La–Y co-doped polar o-phase ZrO$_{2}$ (Pca2_1) with La on 6.25% and Y on 6.25% of cation sites, compensated by vacancies on 3.12% of O sites, stress-free, one quasi-random Zr28La2Y2O62 cell, single domain, axis 1 the long one and 3 along the polarization as counted from fluorite by DFT-PBEsol (remark: not checked against measurements; the polar phase is strongly distorted; functionals disagree widely) -> piezoelectric constant e33 0.11 C/m²
an adlayer of CH3O on Si-terminated PtSi(011) (axes b < a < c), 1.58 nm² cell by optB88-vdW//rev-vdW-DF2 (remark: not checked against measurements) -> mean formation energy per adsorbate (0.6 per nm², against CH4(g), H2O(g) and H2(g)) -0.56 eV, mean formation energy per adsorbate (2.5 per nm², against CH4(g), H2O(g) and H2(g)) -0.61 eV, mean formation energy per adsorbate (3.8 per nm², against CH4(g), H2O(g) and H2(g)) -0.62 eV, mean formation energy per adsorbate (5.1 per nm², against CH4(g), H2O(g) and H2(g)) -0.63 eV
freestanding polar orthorhombic (Pmn2_1) HfO$_{2}$ (010) slab with 2 cation layers, indexed on a 3.4 × 5.1 × 3.8 Å cell, bare by r²SCAN+rVV10 (remark: not checked against measurements; the k-mesh can miss a band edge) -> electron affinity (from the bulk band edge, mean of both faces) 2.99 eV
hexagonal AlN [P6$_{3}$mc, no. 186], edge-type threading dislocation, Burgers vector 1/3⟨11-20⟩, line along [0001], glide plane (1-100), core structure: 4 ring, dipole array with cores 18 Å apart by DFT-r2SCAN (remark: not checked against measurements) -> line energy (core and elastic parts) 2.715 eV/Å, prelogarithmic elastic factor 0.867 eV/Å, excess volume per unit length 1.1 Å³/Å
oxygen vacancy (V_O) close to the interface between amorphous Al$_{2}$O$_{3}$ and amorphous InGaZn$_{4}$O$_{7}$, 2.2 Å into the amorphous InGaZn4O7 from interface 1, at a site bonded to 4 Zn by DFT-HSE06 (remark: one site in one model) -> net spin moment (charge state 0) 0.00 μB, shortest distance across the vacancy, Zn-Zn (charge state 0) 2.61 Å
aqueous conversion of [CeF(H2O)7]²⁺ (distorted dodecahedral, doublet) to [CeF(H2O)6]²⁺ (pentagonal bipyramidal, doublet), balanced by liquid water by ωB97M-V/SMD//B3LYP-D4 with no outer waters (remark: not checked against measurements) -> standard Gibbs energy change at 25 °C 7.3 kJ/mol
SiCl3F adsorbed on Ni/Si-terminated NiSi(111) by rev-vdW-DF2 -> F-Si bond length within the adsorbate 1.59 Å, longest Si-Cl bond length within the adsorbate 2.03 Å
Ti-substituted HfO$_{2}$ (monoclinic, P21/c) with a Ti cation fraction of 6.25%, clamped to the polar phase's (111) plane at +1% biaxial strain, in its own lowest orientation, one quasi-random Hf30Ti2O64 cell by r²SCAN+rVV10 (remark: the monoclinic phase is strongly distorted) -> effective coordination number of Ti 5.3, mean bond length of Ti 1.963 Å, effective coordination number of Hf 6.1, mean bond length of Hf 2.110 Å, effective coordination number of O 3.1, mean bond length of O 2.102 Å
a-InGaZnO$_{4}$ (cooling rate 3 K/ps), O atom (of a hydroxyl; neighbours In at 2.12 Å (which has 6 O), In at 2.14 Å (6 O); H at 0.980 Å; 0.98 Å from the defect) at interstitial H (charge +1; as a hydroxyl; nearest metals Ga at 2.5 Å, Ga at 2.5 Å, In at 2.7 Å, In at 2.7 Å and In at 3.0 Å), 1 eV broadening, energy scale calibrated to ZnO's measured peak by r²SCAN with half a core hole (remark: not checked against measurements; a learned potential made the glass) -> peak cross-section of the O K-edge absorption (1st of 2 peaks) 0.81 Mb, peak cross-section of the O K-edge absorption (2nd of 2 peaks) 1.26 Mb
4H-SiC, $\mathrm{Ta_{Si}}$ defect, on the quasi-cubic site of Si, net spin 0 μB at charge +1 and 1 μB at charge 0 by DFT-HSE06 (remark: such barriers missed their lab check, and real ones can be far lower) -> Marcus capture barrier (electron capture at charge +1) 0.05 eV
gaseous RuOCl2⁻, doublet, anion of: dichlorooxoruthenium by ωB97M-V//ωB97X-D3(BJ) -> electronic energy of the quartet relative to the doublet 0.30 eV
reaction MoCp(CO)2(NO)(g) + 5/2 CH3OH(g) → Mo(s) + CpH(g) + 9/2 HCHO(g) + NO(g) by RPBE//rev-vdW-DF2 (remark: this method missed its lab check, putting depositions too far uphill) -> electronic reaction energy 5.54 eV, reaction free energy with each gas at 1 bar (200 °C) 3.00 eV, reaction free energy with each gas at 1 bar (300 °C) 2.57 eV, reaction free energy with each gas at 1 bar (400 °C) 2.14 eV